{"compound": "isolated system of two neutral indium atoms", "system": "vs. E_cm, classical scattering on the repulsive part of V(r), lowest state found", "method": "scalar-relativistic CCSD(T)", "remark": "not checked against measurements", "MTCS at 100 eV [Å²]": 5.45, "MTCS at 300 eV [Å²]": 3.58}
{"compound": "electron-induced loss of a singly charged bromine cation from gas-phase IrClBr leaving neutral IrCl and 2 free electrons", "method": "ωB97M-V//ωB97X-D3(BJ)", "remark": "not checked against measurements; includes a large, rough spin-orbit shift", "thermodynamic energy threshold E_thr at 0 K [eV]": 15.02}